DFT results

crystal; space group; case; expt.; theory; result
VTiGe; I4/mmm, #139; +1% strain along the [100] axis, no transverse cell relaxation; -; HSEsol; "mean density of states in a window of roughly ±0.2 eV centred on E_F 0.405 states/eV per atom; energy relative to the unstrained structure 1.035 meV per atom; axial stress under uniaxial loading (tensile positive) 1.995 GPa"
silicon carbide (SiC); Imm2, #44; (010) plane strained biaxially by +2.25%; unstrained SiC (3C, F-43m): smallest direct gap = 6.0 eV (298 K); PBE0; theoretical E_g (direct) 3.277 eV
Au3K2CsBr6; C2/m, #12; -; -; DFT-PBEsol; mean atomic volume 47.4 Å3/atom
Cd6MgO7; Imm2, #44; -; -; DFT-PBEsol; "shear modulus (VRH average) 19.00 GPa; VRH Young's modulus 53.78 GPa; max. Γ phonon freq. (computed cell) 521.5 cm⁻¹; Hill-averaged Poisson ratio 0.415; aggregate compressional wave velocity V_P 4.585 km s⁻¹; aggregate shear-wave velocity V_S 1.746 km s⁻¹"